Calculated properties

Task: estimate the HSE06 result for a regular Si-Si bond with added NH near the interface of nitrided SiO2 on Si(001) (1.2 Å on the silicon side of interface no. 1) (remark: one site in one model; shallow levels aren't counted; a lower structure may be missing).
Answer: stable charge q for EV ≤ EF ≤ EC of Si 0.00 e